{"compound": "Mo(110) with 25% of its top-layer atoms replaced by Sn", "method": "RPBE", "remark": "the added element's arrangement is assumed", "work function [eV]": 4.26}